First-principles data

AlCdInS$_{4}$ [I$\bar{4}$] | WC (remark: doubtful: it includes the strain energy of another functional's geometry) | energy of mixing from CdIn2S4 and CdAl2S4 in the I4/m structure 3.232 meV/atom